Sb on Si's site near Si on Co's site in cobalt disilicide in Fm-3m, #225 was studied in DFT (PBEsol) (remark: not checked against measurements; probably only metastable against splitting into two defects), where its formation energy relative to that of Sb on Co's site equals -0.20 eV.